crystal & space group & theory & result & experiment \\
\hline
monoclinic (NH₄)₂InF₅ & #15 & r2SCAN+rVV10 shifted to the HSE06 gap & refractive index nb at 589 nm 1.43; refractive index at 589 nm in a direction 12° from the a axis 1.44; n at 589 nm along the indicatrix axis 17° from the crystallographic c axis 1.45 & - \\
orthorhombic K₂RuONCl₅ & #62 & r2SCAN shifted to the HSE06 gap & refractive index along the a axis at 589 nm 1.98; refractive index nb at 589 nm 1.83; refractive index along the c axis at 589 nm 1.99 & refractive index = 1.745 (least principal value) \\